DFT results

Compound & Space group & Case & Theory & Remark & Result \\
\hline
wurtzite CdSe & P6$_3$mc, no. 186 & Er substitutional on Cd & r2SCAN+rVV10 with HSE06 band edges & a further charge may be stable; this method missed its lab check & highest stable charge q 1 e; minimum stable charge state 0.00 e \\
GaAl3P4 & P-43m & interstitial Cl, an ordered alloy & r2SCAN with HSE06 band edges & a lower state may be missing & highest stable charge q 1 e; minimum stable charge state -1 e \\
Mg3CdTe4 & P-43m & In on Cd's site, an ordered alloy & hybrid DFT (HSE06) & this method missed its lab check & highest stable charge q 1 e; minimum stable charge state -1 e \\
tetragonal MgZnSe$_2$ & P$\bar{4}$m2, no. 115 & Fe substitutional on Zn, atomically ordered alloy & hybrid DFT (HSE06) & this method missed its lab check & highest stable charge q 1 e; minimum stable charge state 0.00 e \\
2H-MoSe$_2$ & - & Mn in an interstitial position & r2SCAN+rVV10 with HSE06 band edges & a lower state may be missing; a further charge may be stable & highest stable charge q 2 e; minimum stable charge state -1 e \\
monoclinic Al$_7$BN$_8$ & Cm, no. 8 & Ag substitutional on Al, chemically ordered alloy, 4b site, 4 N neighbors, mean bond length 1.90 Å & hybrid DFT (HSE06) & a charge may not be stable & highest stable charge q 3 e \\
YAl3N4 & Cm & interstitial Li, an ordered alloy & hybrid DFT (HSE06) & a lower state may be missing; this method missed its lab check & highest stable charge q 1 e; minimum stable charge state 0.00 e \\
Bi3SbTe6 & R-3m & Ge on Te's site, an ordered alloy, on the 6c site with 3 Bi neighbours at a mean 3.07 Å & hybrid DFT (HSE06) & a charge may not be stable; a further charge may be stable; this method missed its lab check & highest stable charge q 4 e; minimum stable charge state -2 e \\